Simulation summary

TiSi4C5 (space group R3m) by GFN1-xTB (tight binding) => calculated largest eigenvalue gap in the neighborhood of the Fermi level 0.457 eV, calculated HOMO-LUMO gap 0.457 eV
kesterite Cu₂ZnSnS₄, Hg-for-Zn substitution, 1 in 4 by DFT-LDA => calculated largest eigenvalue gap in the neighborhood of the Fermi level 0.395 eV, calculated HOMO-LUMO gap 0.177 eV
cubic Rb₂TeBr₆, Cs-for-Rb substitution, 1 in 8 by r2SCAN meta-GGA => unit-cell parameter a 10.89 angstrom, average distance from the dopant site to its 12 nearest neighbors 3.885 angstrom, volume change per atom 0.705 %
tetragonal NbC (niobium carbide) (space group I4/mmm, #139), N-for-C substitution, under +1.6% of biaxial strain in the (001) plane, 1 in 16 by vdW-DF-C09 (remark: doubtful: it includes the strain energy of another functional's geometry) => ΔE_sub -1.77 eV
epsilon-InSe, free-standing 2D crystal, 1 layer by PBE+D3(BJ) => direction-averaged hole mass m_h (harmonic mean) 3.567 m_e
monoclinic SrCaN (strontium calcium nitride) (space group P2/m, #10) by DFT (PBEsol) => density of states within about 0.2 eV of the Fermi energy 0.316 states/eV per atom
TiTaSi4 (space group C2/m), (100) surface, 13.6 Å film by r2SCAN meta-GGA => work function Φ 4.35 eV
monoclinic Ca₂Be₄As₃P (space group Cm, #8) by DFT (PBE) => theoretical density 3.564 g/cm3, average nearest-neighbor distance 2.410 angstrom, unit-cell parameter a 15.07 angstrom, b-axis length 3.847 angstrom, length of lattice vector c 6.662 angstrom, β angle of the conventional unit cell 116.2 degrees
orthorhombic Cu₃PAs (space group Pmm2, #25) by DFT (PBE) => V/N 16.9 Å^3/atom
monoclinic In₆PSb₅ (space group Pm, #6), Sn-for-Sb substitution (site 4 of 5), 1 in 10 by DFT (PBEsol) => calculated HOMO-LUMO gap 0.000 eV
anatase-type ZrO₂, N-for-O substitution, 1 in 20 by DFT-LDA => net μ_spin per cell 1 μB, maximum site-projected spin moment 0.480 μB
Heusler compound CrRu₂Si, (110) face, 8.3 Å film by PET-OMat-S (machine-learned potential) (remark: not the ground state) => E_surf 2.37 J m-2
FeNiI4, sheet by DFT (PBEsol) => work function Φ 4.95 eV
orthorhombic In₂AlP₂Sb (space group Imm2, #44), (010) face, 6.4 Å film by DFT (PBE) => E_surf 0.59 J m-2
zincblende InBi, (110) face, 4.8 Å film by PW91 (remark: doubtful: it includes the strain energy of another functional's geometry) => E_surf 0.25 J m-2
B11 ZrAg (space group P4/nmm, #129), (110) face, 4.9 Å film by r2SCAN meta-GGA => calculated band gap 0.00 eV